r2SCAN+rVV10 predicts that Mo$_{2}$Pt$_{4}$NiSi$_{5}$ in Pm (remark: doubtful: it includes the strain energy of another functional's geometry) has a formation energy from the elements of -0.5 eV/atom.
PBE+U predicts that SnV$_{3}$O$_{4}$F$_{6}$ in Fm-3m has a mean atomic volume of 10 Å³ per atom.
GGA-PBE gives SnHf$_{2}$N$_{4}$ in Imma a density of 9.279 g/cc, a mean nearest-neighbour (NN) spacing of 2.119 Å, an a-axis length of 6.395 Å, a lattice parameter b of 6.477 Å, a cell parameter along the c axis of 9.189 Å and a mean radius of the first coordination shell around the hafnium site of 2.163 Å.
rev-vdW-DF2 gives BePbSSe in P3m1 a calculated band gap E$_{g}$ of 0.4 eV.
GGA-PBEsol predicts that Sn$_{2}$HfSiO$_{8}$ in Cmm2 has a density of 7.145 g/cc, a mean nearest-neighbour (NN) spacing of 1.909 Å, an a-axis length of 6.556 Å, a lattice parameter b of 6.570 Å, a cell parameter along the c axis of 6.173 Å and a ⟨d⟩ from the Hf site to its 6 NNs of 2.058 Å.
non-SCC DFTB+LJ (tight binding) predicts that BN in P63/mmc (-0.5% biaxial strain in the (0001) plane) (remark: doubtful) has a directional harmonic mean hole mass ⟨1/m$_{h}$*⟩⁻¹ of 0.947 m_e.
SevenNet-0 (machine-learned potential) gives ordered Mg$_{0.25}$Cd$_{0.25}$Zn$_{0.5}$O in P3m1 a formation energy from the elements of -1.6 eV/atom.
PET-OMat-S (machine-learned potential) predicts that HfGe$_{2}$SiO$_{8}$ in C2 has a lowest zone-center optical phonon frequency (negative if imaginary) of 50.44 cm^-1.
GGA-PBEsol gives YMnCo in Imma ((001) biaxial strain, ε = +2%) an a-axis length of 5.167 Å, a lattice parameter b of 5.302 Å, a cell parameter along the c axis of 6.780 Å, a density of 7.250 g/cc, a mean nearest-neighbour (NN) spacing of 2.619 Å and a shortest Co–neighbor distance in the first coordination shell of 2.510 Å.
PBE+D3(BJ) predicts that NbSeTe in P3m1 ((0001) biaxial strain, ε = +0.75%) has an a-axis length of 3.539 Å, a cell parameter along the c axis of 25.39 Å, a density of 7.224 g/cc, a mean nearest-neighbour (NN) spacing of 2.675 Å, a shortest Nb–neighbor distance in the first coordination shell of 2.592 Å and a longest Nb–neighbour distance in the first coordination sphere of 2.796 Å.
PET-MAD-S 1.6 (machine-learned potential) predicts that ordered Sc$_{0.25}$In$_{0.75}$N in Pm-3m (uniaxial strain ε = +2.4% along [111]) has an energy relative to the unstrained structure of 7.013 meV per atom and a uniaxial stress (tension positive) of 7.695 GPa.
GGA-PBE gives Pd3Ag3Sn2 in Pmm2 (+1% biaxial strain in the (001) plane) (remark: doubtful) an energy relative to the unstrained structure of 1.235 meV per atom.